DFT results

Al3 Cd3 Li12 Sn2 [R3m, #160] | r2SCAN | density 3.55 g/cm³ | cohesive energy 2.27 eV/atom | states at Fermi level 0.243 per eV per atom